ZrSSe (P1, #1) by GFN1-xTB (tight binding) (remark: doubtful: it relaxed to a cell whose proportions differ from the given one's by over 8%) -> calculated gap between filled and empty levels 0.196 eV
Cd₅S₄Te (I4̄m2, #119) by AM05 -> energy of formation -0.53 eV/atom
pyrite-type PtSb2 (Pa-3), Co substituting for Pt, 1 in 8 by PET-OMat-S (machine-learned potential) -> substitution energy 1.13 eV
4H-silicon carbide (P6₃mc, #186), Al at the Si position (site 1 of 2), 1-in-16 replacement by r²SCAN -> substitution energy 1.69 eV